First-principles data

When Pd$_{2}$Au$_{3}$In$_{3}$ [P-62m] is calculated with HSE06, the computed band gap is 0.0 eV.